Simulation summary

At the DFT-r2SCAN level, a Zn atom (bonded to 4 O; to 5 O without the defect; 2.46 Å from the defect) at an O vacancy holding two H (charge +2; as one H on metal and a hydroxyl; the missing O was bonded to 1 In, 1 Ga and 1 Zn; nearest metals Ga at 1.8 Å, In at 2.4 Å, Zn at 2.5 Å, Zn at 3.0 Å and Ga at 3.6 Å) in am-InGaZnO4 (remark: not checked against measurements; a learned potential made the glass; without the cell's charged background, about 0.2 eV higher per unit of positive charge; with the core hole its sign may differ) shows an initial-state Zn 1s core-level shift (CLS) from the mean Zn binding energy in the defect-free film of 0.50 eV and a Zn 1s binding energy shift without final-state effects, relative to the same atom in the absence of the defect of 0.23 eV.